According to DFT-PBEsol, a substitutional Au impurity at the Ni site (Au_{Ni}) (site 2 of 3) in PdNi6 [I4/mmm] (1/30 substitution) has a substitution energy of 0.39 eV.
At the r2SCAN+rVV10 level, a substitutional Sb impurity at the Pb site (Sb_{Pb}) (8-fold site) in antiferroelectric PbZrO3 (1/8 substitution) shows a substitution energy of 2.18 eV.
At the rVV10 level, a substitutional Ni impurity at the Cu site (Ni_{Cu}) in orthorhombic CuGeO3 [Pmma] (1/6 substitution) (remark: not the ground state) shows a substitution energy of -0.07 eV.
According to GAM, Zr substituting for Hf (14-fold site) in Hf5Fe2Au [I4/mcm] (1 in 20) (remark: doubtful: it includes the strain energy of another functional's geometry) has a substitution energy of 0.14 eV.
According to BEEF-vdW, a substitutional Cd impurity at the Au site (Cd_{Au}) (site 2 of 2) in MgAu6Ag [P-6m2] (1/18 substitution) (remark: doubtful: it includes the strain energy of another functional's geometry) has a substitution energy of 0.00 eV.
At the DFT-r2SCAN level, a substitutional Sc impurity at the Hf site (Sc_{Hf}) in HfGeO4 [P4/nbm] (1/8 substitution) shows a substitution energy of 2.77 eV.
According to DFT-r2SCAN, Al substituting for Fe (next to 2 Fe and 10 Pt) in Fe3Pt5 [P2/m] (1 in 12) has a substitution energy of -1.57 eV.
According to DFT-HSE06, Si substituting for Ga (8-fold site) in Y2Pt4NiGa3 [C222] (1 in 9) (remark: doubtful: it includes the strain energy of another functional's geometry) has a substitution energy of -0.06 eV.
At the DFT-r2SCAN level, C substituting for B in TaAlB [C2/c] (1 in 10) shows a substitution energy of 1.84 eV.
According to DFT (LDA), Hf substituting for Ba (14-fold site) in Ba5Ga5Sn [P-6m2] (1 in 15) (remark: doubtful: it includes the strain energy of another functional's geometry) has a substitution energy of 2.12 eV.
At the DFT-r2SCAN level, a substitutional vanadium impurity at the Mn site in Mn2FeGe [P4/mmm] (1/16 substitution) (remark: doubtful: it relaxed to a cell whose proportions differ from the given one's by over 8%) shows a substitution energy of -0.20 eV.
At the PET-OMat-S (machine-learned potential) level, a substitutional Ga impurity at the Hg site (Ga_{Hg}) (next to 2 Se and 2 Te) in Cd2Hg2Se3Te [P1] (1/8 substitution) shows a substitution energy of -0.66 eV.
According to DFT-HSE06, a substitutional In impurity at the Sb site (In_{Sb}) (3-fold site) in kagome KV3Sb5 (1/15 substitution) (remark: doubtful: it includes the strain energy of another functional's geometry) has a substitution energy of 0.44 eV.
According to SCAN+rVV10, a substitutional Pt impurity at the Pd site (Pt_{Pd}) in SrPdSi [P2_13] (1/16 substitution) (remark: doubtful: it includes the strain energy of another functional's geometry) has a substitution energy of -0.98 eV.
According to DFT-r2SCAN, Se substituting for Te in ZrInTe [P4/nmm] (1 in 8) has a substitution energy of -0.47 eV.
According to r2SCAN+rVV10, Ta substituting for Sn (site 1 of 2) in TiSn2PtSe8 [P3m1] (1 in 6) (remark: doubtful) has a substitution energy of -1.16 eV.